Simulation summary

Au2 Ca1 Ge1 Se2 Te2 (space group C2) by rev-vdW-DF2 (remark: doubtful: it relaxed to a cell whose proportions differ from the given one's by over 8%) -> hole effective mass (harmonic mean over directions) 0.503 m0
Ba3 S4 Sr1 (space group P4/mmm) by vdW-DF -> hole effective mass (harmonic mean over directions) 0.604 m0
Ag1 La1 Te2 (space group P2<sub>1</sub>2<sub>1</sub>2<sub>1</sub>) by N12 -> hole effective mass (harmonic mean over directions) 0.596 m0
N8 Si5 Zr1 (space group F-43m) by r2SCAN -> hole effective mass (harmonic mean over directions) 1.567 m0, highest zone-center phonon frequency of the computed cell 1081 cm^-1, ΔH<sub>mix</sub> relative to Si<sub>3</sub>N<sub>4</sub> (Fd-3m) and Zr<sub>3</sub>N<sub>4</sub> (Fd-3m) 194.1 meV per atom